First-principles data

RbTlPdF3Br (space group Pm), +2% biaxial strain in the (001) plane, other dimensions held by vdW-DF -> E$_{strain}$ 2.846 meV/atom, direction-averaged in-plane stress σ$_{ip}$ (positive for tension) 0.861 GPa
cubic TiIr$_7$ (space group No. 225), -2% (001) biaxial strain by GFN1-xTB (tight binding) -> E$_{strain}$ 14.52 meV/atom, direction-averaged in-plane stress σ$_{ip}$ (positive for tension) -8.312 GPa
CdZn2S2Se (space group C222), +1.5% biaxial strain in the (001) plane by PBEsol -> E$_{strain}$ 2.916 meV/atom, direction-averaged in-plane stress σ$_{ip}$ (positive for tension) 1.556 GPa
chalcopyrite ZnSiN$_2$, biaxially strained by +2% in the (110) plane, cell otherwise fixed by PBEsol -> E$_{strain}$ 12.54 meV/atom, direction-averaged in-plane stress σ$_{ip}$ (positive for tension) 9.430 GPa
tetragonal ordered Hf$_{0.5}$Zr$_{0.5}$O$_2$ (space group No. 119), -0.75% (001) biaxial strain by PBEsol -> E$_{strain}$ 1.452 meV/atom, direction-averaged in-plane stress σ$_{ip}$ (positive for tension) -2.064 GPa
tetragonal TiGeO$_4$ (space group No. 119), -1.2% (110) biaxial strain by rigid-ion Morse (force field) -> E$_{strain}$ 3.528 meV/atom, direction-averaged in-plane stress σ$_{ip}$ (positive for tension) -4.425 GPa
wurtzite MgSe (space group P63mc), +2% biaxial strain in the (0001) plane, other dimensions held by PET-MAD-S 1.6 (machine-learned potential) -> E$_{strain}$ 7.148 meV/atom, direction-averaged in-plane stress σ$_{ip}$ (positive for tension) 2.077 GPa
trigonal YScAu$_2$Ge$_2$ (space group No. 156), +1.6% (0001) biaxial strain by HSE06 -> E$_{strain}$ 7.734 meV/atom, direction-averaged in-plane stress σ$_{ip}$ (positive for tension) 3.860 GPa
tetragonal GaAl$_2$N$_3$ (space group No. 139), +0.8% (001) biaxial strain by PBEsol -> E$_{strain}$ 1.474 meV/atom, direction-averaged in-plane stress σ$_{ip}$ (positive for tension) 3.440 GPa
rhombohedral HgZn$_3$S$_3$Te (space group No. 160), +1.6% strain applied along the [1$\bar{1}$00] axis by Stillinger-Weber (force field) -> E$_{strain}$ 1.453 meV/atom, uniaxial tensile stress (negative in compression) 1.304 GPa
3C-SiC (space group No. 216), biaxially strained by +1.5% in the (110) plane, cell otherwise fixed by PBEsol+D3 -> E$_{strain}$ 8.432 meV/atom, direction-averaged in-plane stress σ$_{ip}$ (positive for tension) 8.336 GPa
La4Se3O4 (space group Amm2), -0.8% biaxial strain in the (010) plane by PBEsol -> E$_{strain}$ 1.242 meV/atom, direction-averaged in-plane stress σ$_{ip}$ (positive for tension) -1.237 GPa
tetragonal TaTe$_4$ (space group No. 124), +1.6% strain applied along the [001] axis by HISS+SOC -> E$_{strain}$ 2.298 meV/atom, uniaxial tensile stress (negative in compression) 1.604 GPa
cubic Ag$_3$SO$_4$F (space group No. 215), -3% strain applied along the [110] axis by TM -> E$_{strain}$ 1.010 meV/atom, uniaxial tensile stress (negative in compression) -0.804 GPa
monoclinic Na$_2$YBiTe$_4$ (space group No. 10), +1% (100) biaxial strain by r2SCAN -> E$_{strain}$ 1.063 meV/atom, direction-averaged in-plane stress σ$_{ip}$ (positive for tension) 0.517 GPa
GaS (space group R3m), +3% biaxial strain in the (0001) plane by PET-OMat-S+D3(BJ) (machine-learned potential) -> E$_{strain}$ 15.60 meV/atom, direction-averaged in-plane stress σ$_{ip}$ (positive for tension) 3.670 GPa
B19 MoRh, uniaxial ε_[010] = +2.4%, ε$_⊥$ = 0 by WC (remark: doubtful) -> E$_{strain}$ 13.84 meV/atom
orthorhombic BiN$_2$F$_5$ (space group No. 71), +3.6% shear deformation between [010] and [100] by r²SCAN+D3(BJ) -> E$_{strain}$ 0.443 meV/atom, shearing stress (τ) 0.234 GPa
MgBe5S2Te4 (space group P3m1), -3% uniaxial strain along [0001] by r2SCAN -> E$_{strain}$ 8.116 meV/atom, uniaxial tensile stress (negative in compression) -4.066 GPa
orthorhombic La$_4$Cu$_3$Ge (space group No. 25), +1.6% (001) biaxial strain by PET-MAD-S 1.6 (machine-learned potential) -> E$_{strain}$ 2.847 meV/atom, direction-averaged in-plane stress σ$_{ip}$ (positive for tension) 1.177 GPa
Rb2Cu2HfS4 (space group C222), +3% uniaxial strain along [001], other dimensions held by PBEsol -> E$_{strain}$ 5.060 meV/atom, uniaxial tensile stress (negative in compression) 2.240 GPa
tetragonal Ag$_2$HgGeS$_4$ (space group No. 121), -2% (001) biaxial strain by mBEEF -> E$_{strain}$ 3.984 meV/atom, direction-averaged in-plane stress σ$_{ip}$ (positive for tension) -1.320 GPa
orthorhombic ordered AlP$_{0.75}$Sb$_{0.25}$ (space group No. 38), uniaxial ε_[100] = +2%, ε$_⊥$ = 0 by PBEsol -> E$_{strain}$ 3.693 meV/atom, uniaxial tensile stress (negative in compression) 2.617 GPa
trigonal AlBPSb (space group No. 156), +2% (0001) biaxial strain by SevenNet-l3i5 (machine-learned potential) -> E$_{strain}$ 6.621 meV/atom, direction-averaged in-plane stress σ$_{ip}$ (positive for tension) 2.571 GPa